- ZrN [Fm-3m], S randomly substituted for N, 24% of N sites, equivalent to 12.0 per 100 total lattice sites: DFT-PBEsol shortest S–S distance 3.01 angstrom, minimum S–N nearest-neighbor distance 3.14 angstrom, minimum S–Zr nearest-neighbor distance 2.37 angstrom, shortest N–N distance 3.12 angstrom, minimum N–Zr nearest-neighbor distance 2.12 angstrom, shortest Zr–Zr distance 2.85 angstrom
- NiAl [Pm-3m], S randomly substituted for Al, 12% of Al sites, equivalent to 6.1 per 100 total lattice sites: DFT-PBEsol (remark: many defects may have changed form on relaxing; not fully relaxed) shortest S–S distance 2.94 angstrom, minimum S–Al nearest-neighbor distance 2.28 angstrom, minimum S–Ni nearest-neighbor distance 2.10 angstrom, shortest Al–Al distance 2.73 angstrom, minimum Al–Ni nearest-neighbor distance 2.33 angstrom, shortest Ni–Ni distance 2.46 angstrom